compound & space group & method & net magnetization [μB/atom] \\
\hline
rhombohedral Ir3Th & R-3m, No. 166 & PBE & 0.0 \\
Al3BO6 & P21 & LDA & 0.0 \\
trigonal Cu2P2Ti & P-3m1, No. 164 & r2SCAN & 0.0 \\
monoclinic AlNa3S3 & P21/c, No. 14 & r²SCAN+rVV10 & 0.0 \\
orthorhombic Ba2NiSn3 & Pmmn, No. 59 & PBE & 0.0 \\
orthorhombic dicalcium plumbide & Pnma, No. 62 & rev-vdW-DF2 & 0.0 \\
cubic BeO4RbV & F-43m, No. 216 & r2SCAN & 0.0 \\
CrSi2-type HfSn2 & - & r2SCAN & 0.0 \\
monoclinic gold monoselenide & P2/m, No. 10 & r²SCAN+D4 & 0.0 \\
orthorhombic lanthanum oxyhydroxide & Pnma, No. 62 & r²SCAN+rVV10 & 0.0 \\
tetragonal Al2Pd5Y & I4/mmm, No. 139 & r2SCAN & 0.0 \\
hexagonal Pt2Sr & P6/mmm, No. 191 & PBE & 0.0 \\
BaRh2Ge2 & I4/mmm & r2SCAN & 0.0 \\
trigonal Li2O6TeTi & P-31c, No. 163 & r2SCAN & 0.0 \\
Pt7Ag & Fm-3m & PBE & 0.0 \\
Pt5InP & P4/mmm & r2SCAN & 0.0 \\
orthorhombic Os2PtRe2 & Cmcm, No. 63 & r2SCAN & 0.0 \\
AcNiGe2 & Pmmn & r2SCAN & 0.0 \\
Hf2NSn MAX phase & P63/mmc, No. 194 & r2SCAN & 0.0 \\
tetragonal Au3NTh & P4/nmm, No. 129 & r2SCAN & 0.0 \\
tetragonal AlGa2Pd4Zn & P4/mmm, No. 123 & PBE & 0.0 \\
LaMg2Ni & Cmcm & r2SCAN & 0.0 \\
monoclinic Pd2Pt5Rh2Te8 & Cm, No. 8 & r²SCAN+rVV10 & 0.0 \\
orthorhombic As2RhRu & Pmn21, No. 31 & r2SCAN & 0.0 \\